First-principles data

| crystal | space group | system | theory | remark | result |
|---|---|---|---|---|---|
| AgVZr | P4/nmm | - | PBEsol+DMFT | - | largest long-lived d-shell local moment in the paramagnetic state 0.274 μ_B; max. instantaneous d moment 1.924 μ_B; quasiparticle mass enhancement 1/Z 1.185 |
| HfInPd2 | P4/mmm | on the lattice of Pd2InAl | PBEsol+DMFT | - | largest long-lived d-shell local moment in the paramagnetic state 0.017 μ_B; max. instantaneous d moment 0.761 μ_B; quasiparticle mass enhancement 1/Z 1.010 |
| TiSn2Se6 | C2/m | - | PBEsol+DMFT | - | largest long-lived d-shell local moment in the paramagnetic state 0.052 μ_B; max. instantaneous d moment 1.427 μ_B |
| Hf3Mo2Pd | P4/mmm | - | PBEsol+DMFT | - | largest long-lived d-shell local moment in the paramagnetic state 0.198 μ_B; max. instantaneous d moment 1.758 μ_B; quasiparticle mass enhancement 1/Z 1.109 |
| Ag2F6KRh | R-3 | - | PBEsol+DMFT | doubtful: the run may have ended in a false, metastable or unconverged electronic or spin state | largest long-lived d-shell local moment in the paramagnetic state 0.141 μ_B |
| SrRuO3 | I4/mcm | +0.5% biaxial strain in the (110) plane | PBEsol+DMFT | - | largest long-lived d-shell local moment in the paramagnetic state 1.197 μ_B; max. instantaneous d moment 1.846 μ_B; quasiparticle mass enhancement 1/Z 2.554 |
| Ba2MnO6Te | Fm-3m | +1.5% biaxial strain in the (001) plane | PBEsol+DMFT | not the ground state | largest long-lived d-shell local moment in the paramagnetic state 4.811 μ_B; max. instantaneous d moment 4.831 μ_B |
| Al2Co6Hf3In | Immm | - | PBEsol+DMFT | - | largest long-lived d-shell local moment in the paramagnetic state 0.429 μ_B; max. instantaneous d moment 1.437 μ_B; quasiparticle mass enhancement 1/Z 1.815 |
| GaNi3Si2 | P6/mmm | - | PBEsol+DMFT | - | largest long-lived d-shell local moment in the paramagnetic state 0.045 μ_B; max. instantaneous d moment 0.973 μ_B; quasiparticle mass enhancement 1/Z 1.145 |
| Cr3S3Se3V | P1 | - | PBEsol+DMFT | not the ground state | largest long-lived d-shell local moment in the paramagnetic state 3.130 μ_B; max. instantaneous d moment 3.353 μ_B |
| Mn2Ge | P63/mmc | -1% biaxial strain in the (0001) plane | PBEsol+DMFT | - | largest long-lived d-shell local moment in the paramagnetic state 3.191 μ_B; max. instantaneous d moment 3.423 μ_B |
| Ti2TaW5 | C2/m | - | PBEsol+DMFT | - | largest long-lived d-shell local moment in the paramagnetic state 0.157 μ_B; max. instantaneous d moment 1.592 μ_B; quasiparticle mass enhancement 1/Z 1.063 |